Calculated properties

Crystal & System & Method & Remark & Doping-induced valence band edge shift (aligned at the host cores) [eV] & Remaining spectral weight at the top of the valence band [%] & P contribution to the valence band maximum [%] & CBM shift upon doping, with host-core alignment [eV] & Unfolded spectral weight of the conduction band minimum [%] & P contribution to the conduction band minimum [%] \\
\hline
F-43m SiGe containing 8.7×10²⁰ cm⁻³ of P_Si defects (3.7% of Si sites) & ordered alloy, neutral dopants in a periodic supercell, undoped r2SCAN lattice parameters, without SOC & TASK on r2SCAN geometries & not checked against measurements & -0.064 & 98 & 1.5 & -0.074 & 97 & 4.1 \\